First-principles data

1. Mg3Y2Au4 (space group P-3m1), (10-10) surface, 4.1 Å film: HSE06 (remark: doubtful: it includes the strain energy of another functional's geometry) surface energy 1.08 J/m2
2. PdNiP (space group P4/nmm), (100) surface, 7.1 Å film: r2SCAN surface energy 1.01 J/m2
3. AlNi2Ti (110) surface (space group No. 225), 6.2 Å thick: r²SCAN+rVV10 (remark: doubtful: it includes the strain energy of another functional's geometry) surface energy 2.20 J/m2
4. BaMgAu2Al2 (space group P-3m1), (11-20) surface, 6.7 Å film: PBEsol surface energy 0.96 J/m2
5. Hf2FeCu (space group Fm-3m), (110) surface, 4.5 Å film: PBEsol surface energy 1.83 J/m2
6. ZnCu2Mg4 (0001) surface (space group No. 166), 7.0 Å thick: LDA (remark: doubtful: it includes the strain energy of another functional's geometry) surface energy 0.93 J/m2
7. Na6OTe2 (10-10) surface (space group No. 164), 5.9 Å thick: r2SCAN surface energy 0.45 J/m2
8. SnPdBa (110) surface (space group No. 198), 10.0 Å thick: HSE06 (remark: doubtful: it includes the strain energy of another functional's geometry) surface energy 0.67 J/m2
9. CuTi6Te2 (10-10) surface (space group No. 189), 18.3 Å thick: PBEsol surface energy 1.52 J/m2
10. AlGaPdLa (11-20) surface (space group No. 160), 6.4 Å thick: PBEsol surface energy 1.34 J/m2
11. CoNb2Si2 (010) surface (space group No. 12), 3.7 Å thick: MACE-MPA-0 (machine-learned potential) surface energy 2.40 J/m2
12. SrTe (10-10) surface (space group No. 194), 11.9 Å thick: PET-OMAD-S+D3(BJ) (machine-learned potential) surface energy 0.71 J/m2